Calculated properties

When Co replacing Ti at the Ta-terminated WC-type TaN(0001)/C54 TiSi2(001) coincidence interface (1 solute atom/1.38 nm², supercell matching 7:19 surface cells, rotation θ = 4.2°, ε(TaN) = -1.2%, -1.8%, with a < b < c) is calculated with DFT (r2SCAN) (remark: not checked against measurements; an idealized interface, with no sites tried inside the TaN; may depend strongly on the coverage; the host has moments that may be an artifact; the fracture surfaces are metastable; the conductor would break within itself first), the E_seg^FS, substitutional solute from bulk TiSi2 to the TiSi2 fracture surface (negative = bound) is -2.08 eV.
We ran r2SCAN+rVV10 on substitutional W_Si at the coincidence-site interface of C54-structure TiSi2(001) with a graphene bilayer (solute density 1 per 0.59 nm², commensurate at 1:4 surface cells, rotated through 0.1°, graphene lattice strained by -2.8% and -3.4%, axes labelled so a < b < c) (remark: not checked against measurements; an idealized interface, with no sites tried inside the graphene; may depend strongly on the coverage; the fracture surfaces are metastable) and found that its E_seg^FS, substitutional solute from bulk TiSi2 to the TiSi2 fracture surface (negative = bound) is -1.98 eV.
When Ru substituting for Ti at the coincidence interface of C54 TiSi2(001) with Ti-terminated TiN(111) (1 solute atom/1.38 nm², supercell matching 7:19 surface cells, rotation θ = 4.2°, ε(TiN) = -3.1%, -3.6%, with a < b < c) is calculated with DFT (r2SCAN) (remark: not checked against measurements; an idealized interface, with no sites tried inside the TiN; may not be fully relaxed; the host has moments that may be an artifact; the interface was relaxed in a higher electronic state; the conductor would break within itself first), the segregation energy at the TiN fracture surface relative to substitutional solute in bulk TiSi2 (negative if favourable) is 1.15 eV.